According to r2SCAN+D3(BJ), α-Sn has a total DOS at the Fermi energy of 0.010 states/eV per atom.

At the DFT (PBEsol) level, simple cubic Bi (Pm-3m) shows a total DOS at the Fermi energy of 0.556 states/eV per atom, an average Fermi velocity of 17.06 10⁵ m/s, a polycrystalline shear modulus in the Voigt-Reuss-Hill approximation of 17.66 GPa, a Hill Young's modulus E<sub>H</sub> of 47.74 GPa, a C<sub>11</sub> of 137.6 GPa and a C<sub>12</sub> of 11.59 GPa. In the lab, Bi (R-3m) shows a shear modulus of 12 GPa. In the lab, Bi (rhombohedral, R-3m) shows a Young's modulus of 32 GPa.

According to DFT (PBE), Mn1 Se1 (P6<sub>3</sub>/mmc) (remark: not the ground state) has a total DOS at the Fermi energy of 0.915 states/eV per atom, an average Fermi velocity of 3.162 10⁵ m/s, a spin polarisation of the electronic states near the Fermi level of -20.67 % and a max. atomic spin moment m<sub>s</sub> of 3.026 μ_B.

At the DFT (PBEsol) level, Cu3 Pd1 (Pm-3m) (cell parameters taken from AuCu<sub>3</sub>) (remark: doubtful) shows a total DOS at the Fermi energy of 0.436 states/eV per atom and an average Fermi velocity of 6.316 10⁵ m/s.